Simulation summary

1. Sb8TeSe2 [C2/m]: PET-OMAD-S (machine-learned potential) (remark: doubtful: it includes the strain energy of another functional's geometry) energy of mixing ΔE_mix (reference states: Sb8Te3 and Sb8Se3, both in space group R-3m) 6.226 meV per atom
2. 211 MAX phase Ta2AlC, (10-10) face, 13.3 Å thin film: BEEF-vdW (remark: doubtful: it includes the strain energy of another functional's geometry) surface energy 3.1 J/m²
3. Ag2GeS2Se [Cmc2_1]: DFT (PBEsol) formation enthalpy -0.2 eV per atom
4. Fe3Co3Pt2Ni2 [P4mm]: DFT (r2SCAN) transverse acoustic velocity v_T in polycrystalline form 2.800 km s⁻¹, Debye temperature (elastic) 406.4 K